triclinic Ag1 F12 Sb2 (P-1), +1.6% biaxial strain in the (001) plane, other dimensions held
functional: HSE06+D3(BJ)
calculated E_gap: 0.00 eV

monoclinic Ga2 La3 Ni4 (C2/m)
functional: r2SCAN
average DOS within approximately ±0.2 eV of the Fermi level: 0.752 states/eV per atom

monoclinic As1 Sc3 Se5 Y3 (Cm)
functional: HSE06
ΔE_f: -1.85 eV atom⁻¹

tetragonal As4 Be2 Pb1 Sn1 (I-4), at 4 GPa
functional: PBEsol
average DOS within approximately ±0.2 eV of the Fermi level: 0.032 states/eV per atom